First-principles data

At the r2SCAN on HSE06 geometries level, Si on Hf's site next to W on Hf's site in monoclinic HfO2 (space group P21/c) (charge -1, spin 1/2, about C1 symmetry, nucleus: O with 1 Si at 1.67 Å and 2 Hf at 2.11 to 2.19 Å, 4.89 Å from the atom with the most spin) (remark: may be spin-contaminated) shows a ¹⁷O NQCC of -3.20 MHz and a site spin magnetisation (Voronoi-cell integration) of -0.050 electrons.